DFT results

a-InZnO (In:Zn = 1:1), In atom (neighbours O at 2.09, 2.09, 2.11, 2.20 and 2.26 Å; nearest metal Zn at 3.21 Å; 4.7 Å from the defect) at an O vacancy holding one H (charge 0; as H on metal; the missing O was bonded to 3 In; nearest metals In at 2.0 Å, In at 2.3 Å, Zn at 2.8 Å, In at 2.8 Å and Zn at 3.2 Å) by r²SCAN (remark: not checked against measurements; a learned potential made the glass; it may ionize in a larger cell; this method's Ga and In couplings were 30 to 70% too small in two measured radicals; the isotropic part lacks core polarization; this form is never the stable one in HSE06) => isotropic hyperfine constant A_iso of ¹¹⁵In 86.7 MHz, smallest-magnitude principal value of the ¹¹⁵In hyperfine tensor 84.7 MHz, ¹¹⁵In hyperfine interaction along the principal axis of second-strongest coupling 84.8 MHz, ¹¹⁵In HFCC (largest-magnitude principal component) 90.4 MHz
amorphous multicomponent oxide with In, Ga and Zn cations in a mole ratio of 1:4:1, In atom (neighbours O at 2.12, 2.12, 2.50, 2.58 and 2.65 Å; H at 2.02 Å; nearest metal Ga at 3.03 Å; 1.86 Å from the defect) with the most spin in its sphere at an O vacancy holding one H (charge 0; as H on metal; the missing O was bonded to 1 In, 1 Ga and 1 Zn; nearest metals In at 1.9 Å, Ga at 1.9 Å, Zn at 2.3 Å, Ga at 3.5 Å and Ga at 3.7 Å) by HSE06 on r2SCAN geometries (remark: not checked against measurements; a learned potential made the glass; it may ionize in a larger cell; this method's Ga and In couplings were 30 to 70% too small in two measured radicals; the isotropic part lacks core polarization; this form is never the stable one in HSE06) => isotropic hyperfine constant A_iso of ¹¹⁵In 6445 MHz, smallest-magnitude principal value of the ¹¹⁵In hyperfine tensor 6405 MHz, ¹¹⁵In hyperfine interaction along the principal axis of second-strongest coupling 6409 MHz, ¹¹⁵In HFCC (largest-magnitude principal component) 6522 MHz
amorphous multicomponent oxide with In, Ga and Zn cations in a mole ratio of 5:1:6, In atom (neighbours O at 2.14, 2.14, 2.17, 2.20, 2.25 and 2.25 Å; nearest metal Zn at 2.89 Å; 5.0 Å from the defect) at an O vacancy holding one H (charge 0; as H on metal; the missing O was bonded to 1 In, 1 Ga and 1 Zn; nearest metals Zn at 1.7 Å, Ga at 1.8 Å, In at 2.3 Å, Zn at 3.4 Å and Zn at 3.5 Å) by r²SCAN (remark: not checked against measurements; a learned potential made the glass; it may ionize in a larger cell; this method's Ga and In couplings were 30 to 70% too small in two measured radicals; the isotropic part lacks core polarization; this form is never the stable one in HSE06) => isotropic hyperfine constant A_iso of ¹¹⁵In 101 MHz, smallest-magnitude principal value of the ¹¹⁵In hyperfine tensor 95.0 MHz, ¹¹⁵In hyperfine interaction along the principal axis of second-strongest coupling 96.0 MHz, ¹¹⁵In HFCC (largest-magnitude principal component) 112 MHz
amorphous InGaZnO4 quenched at 3 K/ps, In atom (neighbours O at 2.05, 2.07, 2.18, 2.29 and 2.31 Å; nearest metal Ga at 3.11 Å; 2.08 Å from the defect) at an O vacancy holding one H (charge 0; as H on metal; the missing O was bonded to 1 In, 1 Ga and 2 Zn; nearest metals Ga at 2.0 Å, In at 2.1 Å, Zn at 2.1 Å, Ga at 2.9 Å and Zn at 3.3 Å) by r²SCAN (remark: not checked against measurements; a learned potential made the glass; this method's Ga and In couplings were 30 to 70% too small in two measured radicals; the isotropic part lacks core polarization; this form is never the stable one in HSE06) => isotropic hyperfine constant A_iso of ¹¹⁵In 682 MHz, smallest-magnitude principal value of the ¹¹⁵In hyperfine tensor 638 MHz, ¹¹⁵In hyperfine interaction along the principal axis of second-strongest coupling 646 MHz, ¹¹⁵In HFCC (largest-magnitude principal component) 763 MHz
a-InZnO (In:Zn = 1:2), In atom (neighbours O at 2.10, 2.16, 2.19, 2.20 and 2.23 Å; nearest metal Zn at 2.95 Å; 2.63 Å from the defect) at an O vacancy with one H 3.9 Å away (charge 0; as H on metal; the missing O was bonded to 1 In and 3 Zn; the metals nearest to the vacant site are In at 1.9 Å, Zn at 1.9 Å, In at 2.4 Å, In at 2.6 Å and Zn at 3.2 Å) by r²SCAN (remark: not checked against measurements; a learned potential made the glass; it may ionize in a larger cell; this method's Ga and In couplings were 30 to 70% too small in two measured radicals; the isotropic part lacks core polarization; this form is never the stable one in HSE06) => isotropic hyperfine constant A_iso of ¹¹⁵In 48.0 MHz, smallest-magnitude principal value of the ¹¹⁵In hyperfine tensor 45.0 MHz, ¹¹⁵In hyperfine interaction along the principal axis of second-strongest coupling 45.5 MHz, ¹¹⁵In HFCC (largest-magnitude principal component) 53.6 MHz